Computed values

thermal atomic layer deposition of rhodium on Rh(211) from cyclopentadienylbis(ethylene)rhodium(I) with N2H4 as the co-reactant (doses: 10 Pa for 2 s then 100 Pa for 10 s, with 5 s purges) was studied in a mean-field microkinetic model on optB88-vdW//rev-vdW-DF2 (worse than guessing on published processes) (remark: this model missed its lab check; every site acts as a step edge in the model; the precursor already loosens a ligand as it lands; the model has no sink for the precursor's carbon, so any that stays limits growth; self-limited growth, with solid C favoured), where its net per-cycle Rh growth at 300 °C equals 2.2 atoms/nm².